First-principles data

When the neutral Ti vacancy (VTi) in orthorhombic SrTiO3 (strontium titanate) [Amm2, #38] (simulation box of 30 atoms) is calculated with GGA-PBE, the largest atomic spin magnetic moment is 0.549 Bohr magnetons. We ran CHGNet 0.3.0 (machine-learned potential) on tetragonal MoO3 (molybdenum trioxide) [P4/nmm, #129] and found that its modulus of rigidity (Hill average) is 48.32 GPa, its E_Hill is 124.0 GPa, its C11 is 216.1 GPa, its C12 is 123.2 GPa, its C13 is 59.69 GPa and its C33 is 83.94 GPa. When a trigonal GaAl2As3(11-20) slab [P3m1, #156] (4.0 Å thick film) is calculated with GGA-PBEsol, the valence band maximum below the vacuum level is 5.5 eV. When the neutral Ir vacancy (VIr) in monoclinic IrPtSi2 [P21/m, #11] (32 atoms per supercell, pure elements as reference) is calculated with GGA-PBE, the formation energy is 2.3 eV. We ran GGA-PBE on a rocksalt lithium chloride(001) slab (7.6 Å thick film) (remark: doubtful: it includes the strain energy of another functional's geometry) and found that its E_surf is 0.1 J/m^2. When a CuPt-ordered In0.5Ga0.5Sb(11-20) slab (4.5 Å thick film) is calculated with GGA-PBE, the electron affinity is 3.8 eV. We ran GGA-PBE on a rhombohedral Ta2Nb2C3(11-20) slab [R3m, #160] (7.8 Å thick film) and found that its density of states within about 0.2 eV of the Fermi energy is 0.655 states/eV per atom. We ran PBE0@PBE on a monoclinic GeSiN2O(010) slab [Cc, #9] (5.6 Å thick film) and found that its valence band maximum below the vacuum level is 7.6 eV. When a tetragonal ordered PbS0.5Se0.5(110) slab [P4/mmm, #123] (12.0 Å thick film) is calculated with GGA-PBEsol, the electron affinity is 3.5 eV. We ran GGA-PBE on a beta-ruthenium tetraphosphide(001) slab [P-1, #2] (11.7 Å thick film) and found that its valence band maximum below the vacuum level is 5.0 eV. When a monoclinic ordered Sn0.5Ge0.5S(010) slab [Cm, #8] (5.8 Å thick film) is calculated with LDA, the mean nearest-neighbor separation is 2.416 Å, the film thickness (nucleus to nucleus) is 3.903 Å and the min. internuclear distance is 2.202 Å. We ran r2SCAN+rVV10 on triclinic ordered Hf6AsS9.5Se1.5 [P1, #1] (widely separated impurity pair) (remark: doubtful: it includes the strain energy of another functional's geometry) and found that its binding energy E_b of the defect pair (negative for attraction) is -0.110 eV. We ran GGA-PBEsol on orthorhombic ordered Al0.5In0.5As0.5Sb0.5 [Pmm2, #25] and found that its cell volume per atom is 28 A^3/atom. When Hf2TiVO8 [P2/m] is calculated with GGA-PBE, the unit-cell parameter a is 4.711 Å, the b-axis lattice constant is 3.132 Å and the c is 9.425 Å. We ran LDA on a neutral interstitial N atom (N_{i}) in fcc aluminum (simulation box of 27 atoms) (remark: doubtful: the k-mesh, or the interpolation on it, may be too coarse) and found that its density of states within about 0.4 eV of the Fermi energy is 0.374 states/eV per atom. We ran GGA-PBE on a Mg-for-Al substitution (MgAl) (next to 1 As and 3 P) in trigonal Ga3Al3P2As4 [P3m1, #156] (sublattice concentration 1/9) (remark: doubtful: it includes the strain energy of another functional's geometry) and found that its substitution energy E_sub is 0.6 eV. We ran SCAN on a Sb-for-Ge substitution (SbGe) (site 1 of 2) in orthorhombic ordered Sn0.25Ge0.5Si0.25O2 [Imm2, #44] (sublattice concentration 1/6) (remark: doubtful: it includes the strain energy of another functional's geometry) and found that its substitution energy E_sub is 2.7 eV. When a tetragonal BaFe2P2(101) slab [I4/mmm, #139] (10.8 Å thick film) is calculated with GGA-PBEsol (remark: doubtful), the mean nearest-neighbor separation is 2.385 Å, the film thickness (nucleus to nucleus) is 9.688 Å and the min. internuclear distance is 2.143 Å. When Nb substituting for W in tetragonal WSi2 [I4/mmm] (under -2.4% of biaxial strain in the (001) plane, 1 in 9) is calculated with RPBE, the density of states within about 0.4 eV of the Fermi energy is 0.176 states/eV per atom. We ran GGA-PBE on trigonal Mg3Si2GeN6 [P31m, #157] and found that its maximum phonon frequency at Γ (simulation cell) is 997.3 1/cm and its formation energy referenced to the P3m1 phases of MgGeN2 and MgSiN2 is -8.674 meV/atom. When a freestanding sheet of monoclinic ordered HfS0.5Se0.5Te [Pm, #6] (layer number N = 1) is calculated with PBE+D3(BJ), the cleavage energy is 0.4 J/m^2. When monoclinic Cd9ZnHg2S12 [Cm, #8] is calculated with PET-OMat-S (machine-learned potential), the modulus of rigidity (Hill average) is 17.95 GPa, the E_Hill is 48.44 GPa, the maximum phonon frequency at Γ (simulation cell) is 285.0 1/cm, the formation energy referenced to the Cm phases of Cd3ZnS4 and Cd3HgS4 is -2.333 meV/atom, the polycrystalline Poisson's ratio ν (Hill average) is 0.349 and the longitudinal wave speed c_L in a polycrystal is 3.933 km/s. We ran PBE+D3 on a magnesium metasilicate ilmenite(11-20) slab (7.1 Å thick film) and found that its valence band maximum below the vacuum level is 6.6 eV. We ran PET-OMat-S (machine-learned potential) on a neutral Ar interstitial in LaNbO4 [I41/a] (24-atom cell, from the pure elements) and found that its formation energy is 4.7 eV.